Computed values

r2SCAN+rVV10 and r2SCAN run on WMoS4 (tungsten molybdenum sulfide) in Amm2 finished: Raman shift of the strongest line = 422 cm^-1, percent of the area under the Raman spectrum due to the strongest band = 39, scattering efficiency of the strongest Raman line = 1400 ×10⁻⁹ per cm per sr, combined scattering efficiency of all Raman-active modes = 3700 ×10⁻⁹ per cm per sr, average electronic contribution to the dielectric constant = 10.95
r²SCAN run on MgCdSn2P4 in I-4 finished: NLO coefficient d_powder = 65.0 pm/V, maximum SHG coefficient d for parallel pump and harmonic polarizations = 88.8 pm/V, Miller δ = 0.119 pm/V